Computed values

crystal; space group; functional; average distance from Cl to its 22 nearest neighbors [Å]
ordered Ac2NOBr0.5Cl0.5; #21; r²SCAN; 4.015